crystal & symmetry & theory & mean formation energy of a set of vacancies [eV] \\
\hline
PtRu$_{3}$ & Pm$\bar{3}$m & r2SCAN & 2.15 \\
Al$_{3}$Zr$_{5}$ & I4/mcm & r2SCAN & 2.32 \\
FePt4 & I4/m & r2SCAN & 1.03 \\
mu-Co$_{7}$Nb$_{6}$ & R$\bar{3}$m & r2SCAN & 2.04 \\